Simulation summary

| Crystal | Symmetry | Case | Method | Remark | Result | lab value |
|---|---|---|---|---|---|---|
| hydrogen interstitial (H_i) in amorphous Ga-Zn oxide with Ga:Zn = 1:5 | - | - | r2SCAN + transition-state theory | a learned potential made the glass; the activation energy is too high, to judge by measurements | standard deviation over samples of the activation energy of the defect's diffusivity (charge +1, 100 to 400 °C) 0.22 eV | - |
| hydroxylated m-HfO2(-111) slab with 2.3 singly coordinated and 2.3 bridge-bonded OH groups per nm² of surface | - | Al atom (in AlClHO; bonded to O and Cl, and to 2 O of the surface) of the adsorbed product of the step O-AlMeCl* + H2O → O-AlCl(OH)* + CH4 (earlier: AlMe2Cl monomer binds at O-H and loses Me as CH4), adsorbed at a surface density of 0.76 × 10¹⁴ per cm² | r2SCAN ΔSCF on r2SCAN+rVV10 geometries | its lab check passed, but had no case like this; its calibration, in a metal, may not carry over; the product may have lower forms | core-level Al 2p3/2 binding energy (from the vacuum level of the adsorbate-free surface, calibrated to one measured line) 79.59 eV | - |
| hexagonal lanthana | P-3m1 | (Vac_O + Hf_La) complex, charge 0, spin 1/2, on the O site with 4 La at a mean 2.39 Å, about Cs symmetry, nucleus: La with 6 O at 2.37 to 2.79 Å, with the most spin, mean of 2 alike | DD-PBE0 on HSE06 geometries | hardly checked against measurements for such a metal; this charge is never the stable one; the orbital term is left out, and may be large; the isotropic part lacks core polarization | isotropic ¹³⁹La hyperfine coupling a 21.3 MHz; axial ¹³⁹La hyperfine coupling b (A∥ = a + 2b) -6.09 MHz | - |
| gas-phase dissociative ionization e⁻ + MoCpCl2 → MoCpCl + Cl⁺ + 2 e⁻ | - | - | CCSD(T)//ωB97X-D3(BJ) | not checked against measurements | thermochemical threshold energy at 0 K 16.73 eV | - |
| product complex of the gas-phase ligand exchange Al(CH3)2Cl + Al(N(CH3)2)3 → Al(N(CH3)2)(CH3)Cl + Al(N(CH3)2)2(CH3) | - | singlet state | ωB97X-D3(BJ) | - | Al-C distance (bond that the reaction breaks) 4.27 Å; Al-C Mayer bond order (bond that the reaction breaks) 0.00; Al-N distance (bond that the reaction breaks) 1.98 Å; Al-N Mayer bond order (bond that the reaction breaks) 0.63; Al-N distance (bond that the reaction forms) 1.94 Å; Al-N Mayer bond order (bond that the reaction forms) 0.67 | - |
| amorphous mixed oxide of indium, gallium and zinc in the atomic proportions 1:3:6 | - | O atom (bonded to 1 Ga and 2 Zn at 1.83 to 1.96 Å), pristine structure from quench run 7 | r2SCAN with semicore states | such values missed their lab check; a learned potential made the glass | quadrupole coupling C_Q of ¹⁷O 5.31 MHz | - |
| 3C-silicon carbide | F-43m | Ga_Si, total magnetic moment 1 μB for q = 0 and 0 μB for q = -1 | DD-r2SCAN | - | transition level above valence band (0/-1) 0.43 eV; transition level below conduction band (0/-1) 2.17 eV | SiC (3C, F-43m): defect level above the valence band = 343 meV (single crystal, for Ga, acceptor, cubic site, photoluminescence), defect level above the valence band = 343 meV, or 0.343 eV (for Ga, acceptor, photoluminescence) |
| amorphous mixed oxide of indium, gallium and zinc in the atomic proportions 1:3:2 | - | In atom (bonded to 6 O; 3.08 Å from the defect) at interstitial H (charge -1; as a hydroxyl; nearest metals Ga at 2.4 Å, Zn at 2.5 Å, In at 2.6 Å, Zn at 2.8 Å and Zn at 2.8 Å) | r2SCAN meta-GGA | such values missed their lab check, which had only other elements; a learned potential made the glass; metals trap two of the electrons, and in HSE06 such forms are almost never as stable as charge +1 | quadrupole coupling C_Q of ¹¹⁵In 203 MHz; field-gradient asymmetry η 0.20 | - |